Simulation summary

PbSiGe6 (I-4), +3% biaxial strain in the (001) plane, other dimensions held; PBEsol (remark: without LO-TO splitting); highest phonon wavenumber at q = 0 (without LO–TO splitting): 324 1/cm
LuAlB2O6 (R-3); mBJ; calculated bandgap: 8.06 eV
RuAl7 (Pmmm); PBEsol (remark: without LO-TO splitting); highest phonon wavenumber at q = 0 (without LO–TO splitting): 422 1/cm
TlNaAg2Se2 (P-3m1); WC; calculated bandgap: 0.00 eV